Si3GeS4Se4 (space group No. 1) was studied in HSE06+D3, where its formation energy referenced to the P21/c phases of SiSSe and GeSSe equals -0.064 meV per atom.